Within r2SCAN+rVV10, a gain peak (mostly the symmetric N-H stretch of hydrogen-bonded NH2 bonded to Ru and Si) in the infrared difference spectrum (after less before, reacting groups only, field normal to the surface, 20 cm-1 line width) of the step Ru(dmbd)(CO)3 → Ru(dmbd)(CO)2* + CO (dmbd = 2,3-dimethylbutadiene) on β-Si3N4(0001) with 6.0 NH2/nm² and 6.0 NH/nm² (cell area 1.5 nm²) (remark: not checked against measurements; the product may have lower forms) is found to have an IR intensity increase ΔI per cell, as one line of the same peak height of 11 km/mol.
Within r2SCAN+rVV10, a gain peak (mostly the antisymmetric C-H stretch of CH2 bonded to two C; the lower in wavenumber of 2 such) in the infrared difference spectrum (after less before, reacting groups only, field normal to the surface, 20 cm-1 line width) of the step O-H* + Ir(MeCp)(chd) → O-Ir(chd)* + MeCpH (chd = 1,3-cyclohexadiene) on α-cristobalite SiO2(101) with a single-silanol density of 4.9 nm⁻² (cell area 1.6 nm²) (remark: not checked against measurements; the product may have lower forms) is found to have an IR intensity increase ΔI per cell, as one line of the same peak height of 3.2 km/mol.